| formula | space group | system | theory | remark | result |
|---|---|---|---|---|---|
| amorphous SiO2 with 4.1 OH per nm² | - | reaction O-H* + Ru(tmm)(CO)3 → O-Ru(CO)3(tmm·H)* (Ru(tmm)(CO)3 = tricarbonyl(trimethylenemethane)ruthenium) at a full inhibitor layer of pivalic acid (bound by tBuCOOH + OH* → C5H9O2* + H2O; 2.8 per nm²), less one molecule per cell,, 1.45 nm² cell, gas at 10 Pa | transition-state theory on r2SCAN+rVV10 | not checked against measurements; an unconfirmed saddle; one patch of a glass that a learned potential made; the slab has a lower form; with estimated vibrations | Arrhenius activation energy of the reaction from the adsorbed state (250 °C) 1.52 eV; log10 of the prefactor of the reaction from the adsorbed state in s⁻¹ (250 °C) 12.8; log10 of the rate constant of the reaction from the adsorbed state in s⁻¹ (250 °C) -1.8; log10 of the reverse rate constant in s⁻¹ (250 °C) 1.2; log10 of the forward rate per site in s⁻¹, ignoring the reverse reaction (250 °C) -9.4 |
| Ge-I | - | Va_Ge center, ground-state structure at each charge state q | HSE06 | the spin is unsure | transition level above valence band (-1/-2) 0.44 eV; pressure coefficient of the transition level's height above the valence band (-1/-2) -14 meV/GPa; pressure coefficient of the transition level's depth below the conduction band (-1/-2) 65 meV/GPa |
| H interstitial in low-density amorphous InGaZnO4 (4.75 g/cm³) | - | site-averaged | r2SCAN | a learned potential made the glass; not checked against measurements; the RPA puts such levels lower in energy; some of its traps are shallow in r2SCAN, and may ionise in a larger cell | transition level below conduction band (+1/-1) -0.49 eV; transition level below conduction band (+1/-1, after any downhill hop at each charge) -0.49 eV |
| [In(CH3N5)(OH)(H2O)4]2+ (solvent: water) | - | octahedral, singlet, ligand bound by 1 ring N, protonated at ring N; ligand, in any protonation state: 5-aminotetrazolate | B3LYP-D4/C-PCM with no outer waters | - | highest harmonic wavenumber 3805 cm-1 |
| MgO | Fm-3m | Be on Mg's site, neutral, Be relaxed off the site, 1e20 defects/cm³ | PBEsol (partly with r2SCAN force constants) + T-matrix and Boltzmann transport | the same calculation in r2SCAN missed its lab check | lattice thermal conductivity at 300 K (free paths limited by boundaries to 20 nm) 17.0 W/(m K); lattice thermal conductivity at 300 K (free paths limited by boundaries to 100 nm) 26.4 W/(m K); lattice thermal conductivity at 300 K (free paths limited by boundaries to 1000 nm) 35.2 W/(m K) |
| gaseous ZnMe(hmds) | - | name: (bis(trimethylsilyl)amido)(methyl)zinc | binary-encounter-Bethe (BEB) theory on Hartree-Fock orbitals with an ωB97M-V threshold | not checked against measurements | electron-impact ionization rate coefficient (Maxwellian electrons, kT = 2 eV) 6.6e-16 m³/s; electron-impact ionization rate coefficient (Maxwellian electrons, kT = 3 eV) 5.4e-15 m³/s; electron-impact ionization rate coefficient (Maxwellian electrons, kT = 5 eV) 3.7e-14 m³/s; electron-impact ionization rate coefficient (Maxwellian electrons, kT = 10 eV) 2.1e-13 m³/s |
| gaseous Mo(PhEt) | - | name: (ethylbenzene)molybdenum | ωB97M-V//ωB97X-D3(BJ) | not checked against measurements | vertical ionization energy 5.75 eV; adiabatic ionization energy 5.76 eV; vertical electron affinity 0.32 eV; adiabatic electron affinity 0.38 eV; anion vertical detachment energy 0.34 eV |
| gaseous Zn(OEt) | - | name: ethoxozinc | ωB97M-V//ωB97X-D3(BJ) | not checked against measurements; the ion is at best metastable | adiabatic ionization energy 8.15 eV |